Calculations on the band of the C-C stretch of CH2 bonded to C and Si (mixed with the C-C stretch of CH3 bonded to C; rock of CH3 bonded to C; one mode per cell) at the reacting site after the step O-H* + Si(nPr)Cl3 → O-Si(nPr)Cl2* + HCl on α-cristobalite SiO2(101) with 4.9 single silanols per nm² (1.6 nm² cell) with GGA-PBEsol (remark: such values missed their lab check in r2SCAN+rVV10; the product may have lower forms) yield a harm. freq. of 890 cm-1.